First-principles data

According to DFT (r2SCAN), ScZrNi (Fmmm) has an enthalpy of formation of -0.27 eV per atom.

At the hybrid DFT (HSE06) level, cubic perovskite SrZrO3 shows a calculated minimum vertical gap between the valence and conduction bands of 5.27 eV.

According to DFT (r2SCAN), rhombohedral YThP2 (#166) has a magnetic moment of 0.00 μB per atom.

According to rev-vdW-DF2, Be2ThSe4 (C222) has a theoretical density of 6.12 g/cm³.

According to DFT (r2SCAN), Pd2MnIn (Fm-3m) has a theoretical density of 9.80 g/cm³, a decomposition energy (negative if stable) of -4 meV atom⁻¹, an energy of cohesion of 4.02 eV per atom and a density of states at the Fermi level of 0.41 per eV per atom.

Measurements on Sc (P63/mmc) find a density of 2.99 g/cm³ (hexagonal, 298 K) and a cohesive energy of 3.9 eV per atom (hcp). According to DFT (PBE), alpha-Sc has a theoretical density of 3.03 g/cm³, an energy of cohesion of 4.12 eV per atom and a density of states at the Fermi level of 2.09 per eV per atom.

At the hybrid DFT (HSE06) level, cubic K2HfTeO6 (#225) shows a calculated minimum vertical gap between the valence and conduction bands of 4.49 eV.

At the r2SCAN+rVV10 level, Li2PtSb (F-43m) shows a theoretical density of 8.85 g/cm³, a decomposition energy (negative if stable) of -24 meV atom⁻¹, an energy of cohesion of 3.75 eV per atom and a density of states at the Fermi level of 0.30 per eV per atom.

At the hybrid DFT (HSE06) level, trigonal Y2O2Se (#164) shows an enthalpy of formation of -3.29 eV per atom.

At the r2SCAN+U ΔSCF, scaled to measurement level, B2 KBr shows an E_abs(Eu²⁺, lowest 4f→5d) of 3.05 eV and an E_em(Eu²⁺, 5d→4f) of 2.93 eV.

According to DFT (r2SCAN), hexagonal Ba3Ca3IrPt2 (#189) has an enthalpy of formation of -0.58 eV per atom.

According to PBE-D3, SnMe3(NMe2), 300 °C has a saddle-point energy on oxide of -0.62 eV, a reaction energy on oxide of -0.68 eV, a base-10 logarithm of the selectivity for oxide of 6.54 and a log₁₀ of the exposure needed for conformal coating of the hole (Pa·s) of 1.51.

According to r2SCAN+rVV10, trigonal CaBe2Sb2 (#164) has a theoretical density of 4.57 g/cm³, a decomposition energy (negative if stable) of 43 meV atom⁻¹ and an energy of cohesion of 3.51 eV per atom.

According to r2SCAN, Ga2O3 doped to 10^15 cm⁻³ with zinc, grown at 950 °C in 10^0 bar of hydrogen with the anion chemical potential a fraction 1 of the way from the anion-poor to the anion-rich limit, and subsequently annealed at 950 °C (remark: hydrogen from H2 or its compound with the anion, whichever gives it the lower chemical potential) has an acceptor ionization energy of 0.385 eV.

According to r2SCAN, Be-doped AlSb (10^18.1 cm⁻³) grown at 600 °C with an anion share of 0.55 has a log10 of the free hole concentration p in cm⁻³ of 18.02, an acceptor ionization energy of 0.0293 eV and a supersaturation of the dopant of -0.448 eV.

According to DD-r2SCANH with spin-orbit coupling, triclinic InAsO4·H2O (#2) has a calculated energy band gap of 6.18 eV.